DFT results

La2IrRh2Hg (C2/m)
functional: optB88-vdW
remark: doubtful: it includes the strain energy of another functional's geometry
formation energy: -0.69 eV per atom